Simulation summary

HfFeIrIn (F-43m), -2.4% biaxial strain in the (110) plane
functional: r²SCAN
volume: 15.4 Å³/atom

HfZn3 (Pm-3m), on the lattice of NbZn3
functional: LDA
calculated band gap: 0.00 eV

SrOs2O6 (P-31m)
functional: GGA-PBEsol
volume: 13.8 Å³/atom

Hg5S2SeTe2 (C2/m)
functional: LDA
density of states within about 0.2 eV of the Fermi level: 0.425 states/eV per atom

V7Al (Cmmm)
functional: PET-OMat-S (machine-learned potential)
bulk modulus: 160 GPa

K3LaY2Te6 (C2/m)
functional: GGA-PBEsol
remark: doubtful
mean electron mass: 0.47 m_e

K2GaH5 (P4/mmm)
functional: GGA-PBEsol
remark: without LO-TO splitting
top optical phonon: 1426 cm-1

SnSi5 (I-4m2)
functional: GFN1-xTB (tight binding)
lowest optical phonon at the zone centre (negative if imaginary): 67.36 cm⁻¹

MoB3 (R-3m), +2.4% biaxial strain in the (0001) plane, other dimensions held
functional: SCAN+rVV10
calculated band gap: 0.00 eV

ScAsO4 (P21/c)
functional: PET-OMAD-S (machine-learned potential)
volume: 10.6 Å³/atom

Ta3Mn (Cmmm)
functional: HSE
volume: 16.3 Å³/atom

MgSn3 (Pm-3m)
functional: GGA-PBEsol
remark: doubtful
density of states within about 0.2 eV of the Fermi level: 0.526 states/eV per atom
mean Fermi velocity: 8.125 10⁵ m/s